Within EAM (force field), Co2Fe2Mo (space group P-1, No. 2) (remark: doubtful: the cell and its end members may not have kept one structure) is found to have a mixing energy relative to MoFe4 and MoCo4 in the I4/m structure of -32.32 meV/atom.

Zr substituting for Hf (site 1 of 2) in Hf4C2AsTe (space group P-6m2) (1 in 16) was studied in r²SCAN, where its DOS near EF (about ±0.4 eV) equals 0.295 states/eV per atom.

Pb substituting for Ga (site 1 of 2) in InGa2Al3Sb6 (space group Pm) (1 in 8) was studied in HSE, where its theoretical largest gap near EF equals 0.791 eV and its theoretical energy gap between occupied and unoccupied states equals 0.000 eV.

Within r2SCAN+D3(BJ)-ATM, Sc-site Zr (5-fold site) in AlO6Sc3 (space group C2/m, No. 12) (1/12 substitution) (remark: doubtful: it includes the strain energy of another functional's geometry) is found to have an energy of substitution of 1.86 eV.

Within SevenNet-l3i5 (machine-learned potential), the (010) surface of C2OZr6 (space group Pnnm, No. 58) (8.5-Å-thick slab) is found to have a surface energy γ of 1.29 J/m^2.

Within r2SCAN+D3(BJ)-ATM, Ba2CuO3 (space group Immm, No. 71) is found to have a DOS near EF (about ±0.4 eV) of 0.125 states/eV per atom.

The (001) surface of Bi4Ti (space group C2/c, No. 15) (9.0-Å-thick slab) was studied in HSE, where its electron work function equals 4.15 eV.

Within HSE12s, the (11-20) surface of Au2Ga2SnSr (space group P-3m1, No. 164) (4.5-Å-thick slab) is found to have an electron work function of 3.93 eV.

Within HISS, Ti-site Co in CdI2-type Te2Ti (1/9 substitution) is found to have a DOS near EF (about ±0.4 eV) of 0.161 states/eV per atom.

Within optB88-vdW, Al9CoNi5 (space group R3, No. 146) is found to have a DOS near EF (about ±0.4 eV) of 0.338 states/eV per atom.

Within r2SCAN+rVV10, Si-site Be in O2Si (space group P6_322, No. 182) (1/12 substitution) (remark: doubtful: the cell's symmetry or starting geometry may have kept it from a lower structure) is found to have a max. atomic spin moment ms of 0.375 Bohr magnetons.

Y2AgAl8 (space group Cmmm) was studied in r²SCAN, where its lattice parameter a equals 6.104 Å, its unit cell dimension b equals 6.113 Å and its cell length c equals 11.20 Å.

Within LDA, Zr-site Ce in rock salt NZr (1/16 substitution) (remark: doubtful: it includes the strain energy of another functional's geometry) is found to have an energy of substitution of 1.16 eV.

Within optPBE-vdW, the (010) surface of SbScTe (space group Pnma, No. 62) (6.1-Å-thick slab) is found to have a DOS near EF (about ±0.2 eV) of 0.625 states/eV per atom.

CdSSe2Zn2 (space group Cm, No. 8) was studied in r²SCAN, where its atomic volume equals 23.6 Å³ per atom.

Within r²SCAN, In substituting for Zn (site 1 of 4) in Cd2Zn4S3Se3 (space group Pm) (1 in 8) is found to have an energy of substitution of 1.56 eV.